Calculated properties

1. orthorhombic ordered Hf$_{0.25}$Zr$_{0.5}$Ti$_{0.25}$N (Pmm2, #25): SevenNet-l3i5 (machine-learned potential) volume 11.5 Å³/atom
2. InGa3O6 (Cm): SevenNet-l3i5+D3(BJ) (machine-learned potential) ΔE$_f$ -1.84 eV/atom